Within r2SCAN, Tb2Cu2In [P4/mbm] is found to have a partial DOS of Tb 5d states at E_F per eV and Tb atom of 1.11, a partial DOS of Cu 3d states at E_F per eV and Cu atom of 0.095, a partial DOS of In 5s states at E_F per eV and In atom of 0.023 and a partial DOS of In 5p states at E_F per eV and In atom of 0.55.
Within r2SCAN, Y6Ga2S [#14] is found to have a partial DOS of Y 4d states at E_F per eV and Y atom of 0.53, a partial DOS of Ga 4s states at E_F per eV and Ga atom of 0.010, a partial DOS of Ga 4p states at E_F per eV and Ga atom of 0.18 and a partial DOS of S 3p states at E_F per eV and S atom of 0.029.
Within r2SCAN, Y12Ni5Ga [Immm] is found to have a partial DOS of Y 4d states at E_F per eV and Y atom of 0.90, a partial DOS of Ni 3d states at E_F per eV and Ni atom of 0.37, a partial DOS of Ga 4s states at E_F per eV and Ga atom of 0.013 and a partial DOS of Ga 4p states at E_F per eV and Ga atom of 0.56.
Sc4RhGe8 [#25] was studied in r2SCAN, where its partial DOS of Sc 3d states at E_F per eV and Sc atom equals 0.49, its partial DOS of Rh 4d states at E_F per eV and Rh atom equals 0.48, its partial DOS of Ge 4s states at E_F per eV and Ge atom equals 0.028 and its partial DOS of Ge 4p states at E_F per eV and Ge atom equals 0.24.
epsilon-niobium nitride [#194] was studied in r2SCAN, where its partial DOS of Nb 4d states at E_F per eV and Nb atom equals 0.20 and its partial DOS of N 2p states at E_F per eV and N atom equals 0.042.
Within r²SCAN+rVV10, Ba2GaAmSe5 [P-1] is found to have a partial DOS of Ba 5d states at E_F per eV and Ba atom of 0.015, a partial DOS of Ga 4s states at E_F per eV and Ga atom of 0.001, a partial DOS of Ga 4p states at E_F per eV and Ga atom of 0.004, a partial DOS of Am 6d states at E_F per eV and Am atom of 0.010, a partial DOS of Am 5f states at E_F per eV and Am atom of 1.33 and a partial DOS of Se 4p states at E_F per eV and Se atom of 0.094.
Within r2SCAN, MnNi7 [#225] is found to have a partial DOS of Mn 3d states at E_F per eV and Mn atom of 0.22 and a partial DOS of Ni 3d states at E_F per eV and Ni atom of 0.92.
Within r2SCAN, TiNi12Sn3 [#123] is found to have a partial DOS of Ti 3d states at E_F per eV and Ti atom of 0.14, a partial DOS of Ni 3d states at E_F per eV and Ni atom of 0.51, a partial DOS of Sn 5s states at E_F per eV and Sn atom of 0.026 and a partial DOS of Sn 5p states at E_F per eV and Sn atom of 0.12.
In3Ga4Sn4 [#38] was studied in r2SCAN, where its partial DOS of In 5s states at E_F per eV and In atom equals 0.13, its partial DOS of In 5p states at E_F per eV and In atom equals 0.28, its partial DOS of Ga 4s states at E_F per eV and Ga atom equals 0.11, its partial DOS of Ga 4p states at E_F per eV and Ga atom equals 0.27, its partial DOS of Sn 5s states at E_F per eV and Sn atom equals 0.080 and its partial DOS of Sn 5p states at E_F per eV and Sn atom equals 0.41.
Sc2FeAl3 [#166] was studied in r2SCAN, where its partial DOS of Sc 3d states at E_F per eV and Sc atom equals 1.12, its partial DOS of Fe 3d states at E_F per eV and Fe atom equals 1.02 and its partial DOS of Al 3p states at E_F per eV and Al atom equals 0.25.
MgHf2Rh4Sn [#166] was studied in r2SCAN, where its partial DOS of Hf 5d states at E_F per eV and Hf atom equals 0.44, its partial DOS of Rh 4d states at E_F per eV and Rh atom equals 0.75, its partial DOS of Sn 5s states at E_F per eV and Sn atom equals 0.017 and its partial DOS of Sn 5p states at E_F per eV and Sn atom equals 0.53.
Within r2SCAN, Hf4AlC2O [#187] is found to have a partial DOS of Hf 5d states at E_F per eV and Hf atom of 0.46, a partial DOS of Al 3p states at E_F per eV and Al atom of 0.14, a partial DOS of C 2p states at E_F per eV and C atom of 0.032 and a partial DOS of O 2p states at E_F per eV and O atom of 0.028.
Within r2SCAN, Sr6Ca7 [R-3m] is found to have a partial DOS of Sr 4d states at E_F per eV and Sr atom of 0.52 and a partial DOS of Ca 3d states at E_F per eV and Ca atom of 0.39.
IrTeSe4 [#12] was studied in r²SCAN+rVV10, where its partial DOS of Ir 5d states at E_F per eV and Ir atom equals 0.46, its partial DOS of Te 5s states at E_F per eV and Te atom equals 0.15, its partial DOS of Te 5p states at E_F per eV and Te atom equals 0.15 and its partial DOS of Se 4p states at E_F per eV and Se atom equals 0.32.
Ra2Os7O18 [P-1] was studied in r2SCAN, where its partial DOS of Ra 6d states at E_F per eV and Ra atom equals 0.038, its partial DOS of Os 5d states at E_F per eV and Os atom equals 0.76 and its partial DOS of O 2p states at E_F per eV and O atom equals 0.15.
NpCo2B6 [Immm] was studied in r2SCAN, where its partial DOS of Np 6d states at E_F per eV and Np atom equals 0.13, its partial DOS of Np 5f states at E_F per eV and Np atom equals 0.28, its partial DOS of Co 3d states at E_F per eV and Co atom equals 0.54 and its partial DOS of B 2p states at E_F per eV and B atom equals 0.089.